Simulation summary

Heusler Co2MnSb by r2SCAN (remark: without LO-TO splitting) => maximum zone-center phonon frequency (no LO-TO splitting) 240 cm^-1
In2HfTeO8 (space group Cmmm) by r2SCAN (remark: without LO-TO splitting) => maximum zone-center phonon frequency (no LO-TO splitting) 772 cm^-1